Computed values

With PBE+U, we obtain for KLaTi₂O₆ in Fm3̄m an electron effective mass of 0.67 m_0.

Calculations on the Sn₂CSi (112̄0) surface in P3m1 (5.9 Å film) with DFT-PBE yield an electronic DOS in a window of about ±0.2 eV centered on the Fermi energy of 0.542 states/eV per atom.